Simulation summary

the reaction NbI4* → NbI3* + I* on Si-terminated NbSi2(10-12)
functional: r2SCAN+rVV10//rev-vdW-DF2
remark: this method puts whole depositions too far uphill; the surface itself rearranges
reaction energy (each species adsorbed separately): -0.34 eV

Si–O cleavage reaction Si(CH3)(OH)2–OSiH3 + F⁻ + NH4⁺ in water (cluster model of low-k OSG), reactants plus 3 explicit H2O, preformed etchant complex conc. 1 M, associative mechanism
functional: LC-ωPBE-D3(BJ)/SMD//B3LYP-D4
remark: this method missed its lab check
Gibbs energy of the reactant complex relative to the separated reactants (25 °C): 14.8 kJ/mol
Gibbs energy of the first transition state relative to the separated reactants (Si-F forms, 25 °C): 56.8 kJ/mol
Gibbs energy of the intermediate relative to the separated reactants (adduct, 25 °C): 43.5 kJ/mol
Gibbs energy of the second transition state relative to the separated reactants (Si-O breaks, 25 °C): 71.6 kJ/mol
Gibbs energy of the product complex relative to the separated reactants (25 °C): 34.1 kJ/mol

O interstitial defect in amorphous InGaZnO4, site of a peroxide dumbbell at defect charge 0, one O lying 1.88 Å from Ga and 2.07 Å from Zn, its partner 2.00 and 2.22 Å from two Zn atoms
functional: DD-PBE0
remark: a learned potential made the glass; not checked against measurements, and a related check on crystals missed; one site in one model; includes a lasting rearrangement of the glass
transition level below conduction band (0/-2): 1.47 eV
transition level above valence band (0/-2): 2.06 eV

methylated amorphous SiO2 (a model of SiOCH), with 2.8 Si-CH3 and 1.4 OH per nm², reaction Ru(tmm)(CO)3 → Ru(tmm)(CO)2* + CO (Ru(tmm)(CO)3 = tricarbonyl(trimethylenemethane)ruthenium) at a full inhibitor layer of HCOOH (bound by HCOOH + OH* → CHO2* + H2O; 1.4 per nm²), less one molecule per cell,, 1.45 nm² cell
functional: ωB97M-V//r2SCAN+rVV10
remark: not checked against measurements; an unconfirmed saddle; one patch of a glass that a learned potential made; the slab may have a lower form
transition-state energy (relative to the separated reactants): 1.07 eV
activation barrier (from the adsorbed state): 1.65 eV
shift of the transition-state energy by the inhibitor (inhibited less uninhibited surface, each at its best site): -0.04 eV

bare Ru(0001), MoO2Cl2 adsorbed on a full inhibitor layer of butylphosphonic acid (bound by BuPO3H2 → PC4H10O3* + ½ H2; 5.7 per nm²), 1.57 nm² cell
functional: transition-state theory on optB88-vdW//r2SCAN+rVV10
remark: not checked against measurements; the adsorbed precursor is ionized, so this holds only at about one per cell; the reference layer relaxed to a lower form; with estimated vibrations
Arrhenius activation energy of molecular desorption (400 °C): 0.88 eV
log10 of the rate constant of molecular desorption in s⁻¹ (250 °C): 7.9
log10 of the rate constant of molecular desorption in s⁻¹ (400 °C): 9.9
log10 of the rate constant of molecular desorption in s⁻¹ (550 °C): 11.0

the aqueous cleavage of the Al-O bond of Al(OH)2(H2O)-OSi(OH)3 (a cluster model of a silicate of Al) by acid hydrolysis with H3O⁺, 3 further explicit waters, etchant at 1 mol/L, hydrolysis
functional: r2SCAN-D4/SMD//B3LYP-D4
remark: this method missed its lab check; the change with temperature is unreliable; the metal has fewer neighbors than in many solids, so may react far more easily than its film; the metal may hold too few waters; ωB97M-V's barriers on metals are below measured ones; forms with a further bridge, which can be much lower, were left out
log10 of the Eyring rate per bond in s⁻¹ (80 °C, 1 mol/L of etchant): 7.2
log10 of the Eyring rate per bond in s⁻¹ (160 °C, 1 mol/L of etchant): 7.4

gas-phase abstraction Ti(N(CH3)2)3Cp + H → Ti(CH3NCH2)(N(CH3)2)2Cp + H2
functional: ωB97M-V//ωB97X-D3(BJ)
Eckart tunneling factor at the highest transition state (100 °C): 1.4
Eckart tunneling factor at the highest transition state (200 °C): 1.2
Eckart tunneling factor at the highest transition state (300 °C): 1.2
Eckart tunneling factor at the highest transition state (400 °C): 1.1

β-Si3N4(0001) with 6.0 NH2 and 6.0 NH per nm², C atom (bonded to 3 H and In; one of 3 alike) of intact adsorbed InMe3, coverage 0.67 per nm²
functional: PBEsol ΔSCF on r2SCAN+rVV10 geometries
remark: not checked against measurements
core-level C 1s binding-energy shift (relative to C bonded to 3 H and In in gaseous InMe3): -2.20 eV

Ga-As bond oxidation in an aqueous medium with H2O2 as the oxidizing agent (GaAs represented by a Ga(OH)2(H2O)-AsH2 cluster), 1 further explicit water, etchant at 1 mol/L, multistep oxidation
functional: ωB97M-V/SMD//B3LYP-D4
remark: this method missed its lab check; includes the metal's uptake of water; the metal may hold too few waters
electronic energy of the reactant complex relative to the separated reactants: -61.9 kJ/mol
electronic energy of the intermediate relative to the separated reactants (with the bond whole and no new group other than water on the metal after the oxidant has split): -340.0 kJ/mol
electronic energy of the product complex relative to the separated reactants: -365.8 kJ/mol

hydrogenated amorphous silicon carbide (SiC:H) with 42% H (modelled as Si40C44H60), one He atom
functional: transition-state theory on rev-vdW-DF2 on r2SCAN+rVV10 geometries
remark: not checked against measurements; the glass is a bond-switching model; uncertain by an order of magnitude or more; a real film may be far more permeable
log10 of the permeability in mol/(m s Pa) (dilute gas, 25 °C, median over 5 cells): -24.2
log10 of the permeability in mol/(m s Pa) (dilute gas, 200 °C, median over 5 cells): -20.1
log10 of the permeability in mol/(m s Pa) (dilute gas, 400 °C, median over 5 cells): -18.1

Si0.5Ge0.5(100)-(2×1), with one H on each dimer atom, then modified (added HF: 1.6 per nm²), recoil ejection of F from the surface, kick along the outward normal to the F atom, which has 1 F-Si bond to the surface and lies 0.23 Å below the highest atom, 1.22 nm² cell at 0 K
functional: r2SCAN molecular dynamics
remark: not checked against measurements; from the kinematics of one elastic head-on hit from behind, so not a sputtering threshold
minimum He ion energy to give the threshold recoil: 13.5 eV
minimum Ne ion energy to give the threshold recoil: 7.75 eV
minimum Ar ion energy to give the threshold recoil: 8.86 eV
minimum Kr ion energy to give the threshold recoil: 12.8 eV
minimum Xe ion energy to give the threshold recoil: 17.5 eV
minimum electron energy to give the threshold recoil: 63.1 keV

gas-phase reaction cyclo[C(CH(CH3)2)CH2CH2C(CH3)CHCH] → cyclo[C(C(CH3)2)CH2CHC(CH3)CHCH] + H2
functional: CCSD(T)//PBE0-D3(BJ)
remark: the same calculation in ωB97M-V missed its lab check on main-group barriers
activation enthalpy at 298 K (one step): 456.8 kJ/mol